tetragonal CoLaSi [P4/nmm, no. 129] / r2SCAN / mass density: 6.18 g cm⁻³ / energy relative to the most stable decomposition products: -69 meV atom⁻¹ / cohesive energy of the solid: 5.08 eV/atom / density of states at the Fermi level: 0.30 per eV per atom
monoclinic As8GdIn23Se24 [Cm, no. 8] / r²SCAN+rVV10 / mass density: 5.34 g cm⁻³ / energy relative to the most stable decomposition products: 48 meV atom⁻¹ / cohesive energy of the solid: 3.36 eV/atom
cubic As7Re3 [Im-3m, no. 229], no spin / r²SCAN+rVV10 / mass density: 10.67 g cm⁻³ / cohesive energy of the solid: 4.59 eV/atom / density of states at the Fermi level: 0.559 per eV per atom
rhombohedral Ge3O24Se8Sn [R-3, no. 148] / r²SCAN+rVV10 / mass density: 4.65 g cm⁻³ / energy relative to the most stable decomposition products: 0 meV atom⁻¹ / cohesive energy of the solid: 4.11 eV/atom
NiZr7Te14 [P3] / r2SCAN / mass density: 6.19 g cm⁻³ / energy relative to the most stable decomposition products: 16 meV atom⁻¹ / cohesive energy of the solid: 4.47 eV/atom / density of states at the Fermi level: 0.17 per eV per atom
trigonal Ge8S12Sn [P312, no. 149] / r2SCAN / mass density: 3.18 g cm⁻³ / cohesive energy of the solid: 3.59 eV/atom
rhombohedral O6TiTl8 [R-3, no. 148] / r²SCAN+rVV10 / mass density: 9.38 g cm⁻³ / energy relative to the most stable decomposition products: 50 meV atom⁻¹ / cohesive energy of the solid: 3.92 eV/atom
tetragonal Cs2O2Zn [I4/mmm, no. 139] / r²SCAN+rVV10 / mass density: 4.64 g cm⁻³ / energy relative to the most stable decomposition products: 49 meV atom⁻¹ / cohesive energy of the solid: 3.23 eV/atom